PBEsol run on polar orthorhombic (Pca21) Hf₀.₅Zr₀.₅O₂ with Ce on 6.25% of the cation sites, (111) thin film, in-plane biaxial strain +3%, one Hf₁₅Zr₁₅Ce₂O₆₄ quasirandom supercell, homogeneous ferroelectric switching along the polar/spacer layer-exchange path (remark: not checked against measurements) finished: energy barrier for polarization reversal = 50.0 meV per formula unit, energy difference between the reversed and initial states at fixed dopant positions = 0.4 meV per formula unit, spontaneous polarization Ps (half the switched charge along c) = 42.6 μC cm⁻²
r2SCAN+rVV10 run on SrF₂ (111), reaction Sr(CH3)2* → Sr vacancy + Sr(CH3)2(g) at a top Sr atom (originally bonded to 7 F), 1.29 nm² surface cell (remark: not checked against measurements) finished: etch product desorption energy = 6.02 eV
ωB97M-V//r2SCAN+rVV10 run on amorphous SiO2 with 4.1 OH per nm², carrying the product of O-H* + Mo(PhEt)2 → O-Mo(PhEt)(PhEt·H)*, H2 adsorbed, 1.45 nm² supercell (remark: not checked against measurements; one patch of a glass that a learned potential made; the precursor's own reaction is doubtful; the slab has a lower form) finished: molecular adsorption energy (negative if bound) = -0.09 eV
PBEsol run on bixbyite In2O3 (space group Ia-3), Cl migration by the interstitial mechanism, path: the lowest for long-range travel, charge -1 (remark: not checked against measurements) finished: migration barrier Em = 1.80 eV, ΔVm (> 0 if the migration barrier rises under compression) = -2.4 Å^3, minimum ∂Em/∂ε_biax over orientations, (001) plane, tensile strain positive = -20 meV/%, highest slope of migration energy vs. tensile biaxial strain in the (001) plane among hop orientations = 104 meV/%, minimum strain derivative of the migration barrier over orientations, uniaxial stress along [110] (tensile strain positive) = -35 meV/%, maximum strain derivative of the migration barrier over orientations, uniaxial stress along [110] (tensile strain positive) = 47 meV/%
PBE0-D3(BJ) run on gas-phase reaction ZrCp2Me2 + NH3 → ZrCpMe2(NH2) + CpH finished: size of the imaginary frequency along the reaction coordinate at the transition state = 765 cm-1, N-H distance of the breaking bond at the TS = 1.531 Å, Zr-C distance of the breaking bond at the TS = 3.785 Å, forming C-H bond length in the transition state = 1.263 Å, forming Zr-N bond length in the transition state = 2.165 Å
ωB97M-V//ωB97X-D3(BJ) run on gaseous GeMe(OMe), name: methoxo(methyl)germanium (remark: not checked against measurements) finished: vertical IE = 8.61 eV, adiabatic ionization potential = 8.25 eV, VEA = 0.12 eV, electron affinity (adiabatic) = 0.33 eV, negative-ion vertical detachment energy = 0.47 eV
B3LYP-D4/C-PCM run on the intermediate in the aqueous cleavage of the Si-O bond of SiF2-O in the ring SiF2O(SiH2O) (a cluster model of strained SiO2) by OH⁻, 3 further explicit waters, etchant at 1 mol/L, associative path; at this point: adduct finished: silicon–oxygen separation along the bond to the leaving group = 1.703 Å
r2SCAN+rVV10 run on HfF₄ (100), reaction Hf* + 4 F* + Al(CH3)3(g) → Hf vacancy + HfF3(CH3)(g) + AlF(CH3)2(g) at a top Hf atom (originally bonded to 6 F), 1.52 nm² surface cell (remark: this method missed its lab check on which materials etch) finished: energy change of the overall reaction per etched atom = 3.75 eV
ωB97X-D3(BJ) run on gaseous SF5Cl⁻, doublet, anion of: chloropentafluorosulfur finished: maximum Hirshfeld atomic spin population for F = 0.08, net Hirshfeld spin population at the Cl site = 0.43
r2SCAN+rVV10 run on MoO2Cl2 adsorbed on Si0.5Ge0.5(100), with OH on each dimer's Si and H on its Ge, on alternate sides of the row, coverage 0.82 per nm², reacted: split into MoOCl2 (on Ge and H) and O (on Ge and Si), 1 Mo-O bond opened (remark: not checked against measurements; one random arrangement of the alloy; other products may be lower) finished: ΔE_ads, reactive, from the gas phase (exothermic < 0) = -1.19 eV
r2SCAN+rVV10 run on H-containing amorphous SiOCN (11 at.% H, simulated as Si₄₀O₄₀N₁₈C₁₀H₁₄), one Xe atom, one cell's bottleneck, ring composition 8 Si, 1 C, 2 N, 5 O, center 2.14 Å from the nearest unperturbed host atom, shortest guest–host distance 2.49 Å (Xe–H) (remark: the glass is a bond-switching model) finished: jump length across the barrier = 5.1 Å, net displacement of the most displaced host atom in the barrier-crossing event = 0.2 Å, single-hop migration barrier from the shallower site (coarser settings) = 1.43 eV, saddle-point energy of that single hop relative to its lower-energy endpoint (lower-precision settings) = 1.54 eV
r²SCAN run on amorphous multicomponent oxide with In, Ga and Zn cations in a mole ratio of 5:1:3, O atom (bonded to 1 Ga and 2 Zn at 1.85 to 1.95 Å), melt-quench model no. 2, without defects (remark: such values missed their lab check; a learned potential made the glass) finished: C_Q (e²qQ/h) of ¹⁷O = 4.50 MHz, electric field gradient asymmetry parameter = 0.52